First-principles data

When AgPt2Mg4 (R-3m, #166) is calculated with r2SCAN+SOC, the N(E) within ~0.4 eV of E_F is 0.321 states/eV per atom.
We ran r2SCAN on Zn_Al in AlB2N3 (P63mc, #186) (doped with 12.5% zinc) and found that its cell length a is 2.736 Å, its unit-cell edge length c is 13.70 Å, its avg. dopant–NN distance (4 neighbors) is 1.885 Å and its volume change per atom is 0.032 %.